MgGaAlSe2TeS [#1] was studied in HLE17, where its calculated band gap Eg equals 2.45 eV.
The (101) facet of ordered TiIn0.8Al0.2 [#123] (5.8-Å-thick slab) was studied in HSEsol, where its calculated band gap Eg equals 0.00 eV.